Re on Si's site in zinc-blende SiGe in F-43m (an ordered alloy, in its lowest form at each charge) was studied in r2SCAN meta-GGA (remark: not checked against measurements), where its relaxation volume (charge 0) equals 3.4 Å³, its slope of the formation energy with tensile biaxial strain in the (001) plane (charge 0, minimum over orientations) equals -31 meV/%, its slope of the formation energy with tensile biaxial strain in the (001) plane (charge 0, maximum over orientations) equals -8 meV/%, its slope of the formation energy with tensile strain under uniaxial stress along [110] (charge 0, minimum over orientations) equals -15 meV/% and its slope of the formation energy with tensile strain under uniaxial stress along [110] (charge 0, maximum over orientations) equals -4 meV/%.
Within DFT (PBEsol), the band of the O-H stretch of hydrogen-bonded OH bonded to Hf and Si (one mode per cell) at the reacting site before the step O-HfCl3* + Me2NNH2 → O-HfCl2(NHNMe2)* + HCl (earlier: HfCl4 binds at O-H and loses Cl as HCl) on (101) surface of α-cristobalite SiO2 with 4.9 Q³ silanols/nm² (computational cell 1.6 nm² in area) (remark: not checked against measurements) is found to have an infrared intensity (per cell, field normal to the surface) of 2.2 km/mol.
Within r2SCAN+rVV10, BCl3 adsorbed on β-Si3N4(0001) with 6.0 Si-H and 6.0 NH per nm² (coverage 0.67 per nm², intact) is found to have a deformation energy of the surface of 0.84 eV, a deformation energy of the adsorbate of 1.90 eV, an interaction energy of the deformed adsorbate and surface of -3.24 eV, a nonlocal dispersion term of the adsorption energy of -0.34 eV, a zero-point energy change on adsorption of 0.03 eV and a highest harmonic wavenumber of the adsorbate of 773 cm-1.
Within r2SCAN meta-GGA, an O atom (bonded to 1 In, 1 Ga and 1 Zn; 3.45 Å from the defect) at interstitial H (charge -1; as a hydroxyl; nearest metals Ga at 2.3 Å, Zn at 2.5 Å, Ga at 2.5 Å, Ga at 2.8 Å and Zn at 3.0 Å) in amorphous In-Ga-Zn oxide (In:Ga:Zn = 1:1:2) (remark: such values missed their lab check; a learned potential made the glass; metals trap two of the electrons, and in HSE06 such forms are almost never as stable as charge +1; includes a lasting rearrangement of the glass) is found to have a quadrupole coupling C_Q of ¹⁷O of 5.33 MHz and a field-gradient asymmetry η of 0.42.